First-principles data

## CoPtNi6 (space group P-6m2)
LDA results
net magnetization: 0.70 μB/atom

## FeCo₂Al₃ (space group I4/mmm, tetragonal), 67% unlike-species pairs, I4/mmm ordering
LDA results
density of electronic states g(E) within roughly 0.4 eV on either side of the Fermi level: 0.686 states/eV per atom
polycrystalline shear modulus in the Voigt-Reuss-Hill approximation: 137.5 GPa
VRH-averaged elastic modulus E: 338.2 GPa
highest Γ-point phonon frequency of the simulation cell: 410.9 cm-1
relative energy vs. P4/mmm ordering: -6.925 meV/atom
Voigt-Reuss-Hill Poisson ratio ν_VRH: 0.230

## BeMg2SeTe2 (space group Imm2), -2.4% biaxial strain in the (010) plane
r2SCAN results
average volume per atom: 26.5 Å³/atom

## Si₆CSn₄Ge (space group P1, triclinic), under an applied pressure of 6 GPa
r2SCAN results
average volume per atom: 21.0 Å³/atom